Computed values

[r²SCAN+rVV10] H/Si(110) at a coverage of one H on every top-layer Si atom, etch step (*Si)(*SiH)2SiH + HF(g) → (*SiH)2SiHF + *SiH (HF breaking the Si-Si back bond), cell area 1.25 nm²: newly formed Si–F bond distance in the product state = 1.62 Å, newly formed Si–H bond distance in the product state = 1.49 Å
[r²SCAN+rVV10] amorphous SiO₂ surface bearing 4.1 OH per square nanometre, etch step (*O)2SiF2 + HF(g) + HF(g) → (*O)SiF3 + *OH + HF(g) (HF breaking the Si-O back bond, with a second HF as the proton's relay; once the site has reacted with 1 HF), one Si at the site coordinated before the step to F at 1.57 and 1.57 Å and O at 1.61 and 1.61 Å, 1.45 nm² simulation cell (remark: one patch of a glass that a learned potential made; one site of one small amorphous model; the surface is metastable, as it has a lower form): d(Si–F) of the new bond in the product = 1.57 Å, d(O–H) of the new bond in the product = 0.96 Å